DFT results

Formula & Case & Method & Remark & Result \\
\hline
a-Hf2Si2O5N2 & one N2 molecule, most favorable site in one cell, center to nearest glass atom 2.42 Å before insertion, shortest contact after insertion 2.57 Å for N–O, no thermal motion & r2SCAN+rVV10 & a learned potential made the glass & harmonic wavenumber of the guest with the glass held still (highest mode) 2480 cm-1; harmonic wavenumber of the guest with the glass held still (2nd highest mode) 270 cm-1; harmonic wavenumber of the guest with the glass held still (3rd highest mode) 230 cm-1; harmonic wavenumber of the guest with the glass held still (4th highest mode) 140 cm-1; harmonic wavenumber of the guest with the glass held still (5th highest mode) 100 cm-1; harmonic wavenumber of the guest with the glass held still (6th highest mode) 90 cm-1 \\
a-CaMgSi2O6 & one triplet O2 molecule, saddle point at a single cell's diffusion bottleneck, whose center is 1.91 Å from the closest atom of the guest-free glass, closest contact d(O–Mg) = 2.16 Å & r2SCAN+rVV10 & a learned potential made the glass; bonds of the glass change; the search can miss sites where the gas takes an electron or reacts; what the saddle joins is unconfirmed; one of the path's saddles is unconfirmed, so the barrier may be too low; the top is approximate, as no saddle converged & harmonic wavenumber of the guest with the glass held still (highest mode) 1480 cm-1; harmonic wavenumber of the guest with the glass held still (2nd highest mode) 310 cm-1; harmonic wavenumber of the guest with the glass held still (3rd highest mode) 280 cm-1; harmonic wavenumber of the guest with the glass held still (4th highest mode) 260 cm-1; harmonic wavenumber of the guest with the glass held still (5th highest mode) 160 cm-1 \\
a-HfAl2O5 & one Ne atom, at one cell's bottleneck, in a ring of 2 Al, 2 Hf and 4 O atoms, centred 1.65 Å from the nearest atom of the undisturbed glass, closest contact Ne to Al 2.11 Å, at the transition state & r2SCAN+rVV10 & a learned potential made the glass; bonds of the glass change & harmonic wavenumber of the guest with the glass held still (highest mode) 500 cm-1; harmonic wavenumber of the guest with the glass held still (2nd highest mode) 270 cm-1 \\
a-SiOₓ (x = 1.5, Si44O66 model) & one He atom, at one cell's bottleneck, in a ring of 10 Si and 9 O atoms, centred 2.55 Å from the nearest atom of the undisturbed glass, closest contact He to O 2.58 Å, at the transition state & r2SCAN+rVV10 & the glass is a bond-switching model & harmonic wavenumber of the guest with the glass held still (highest mode) 230 cm-1; harmonic wavenumber of the guest with the glass held still (2nd highest mode) 200 cm-1 \\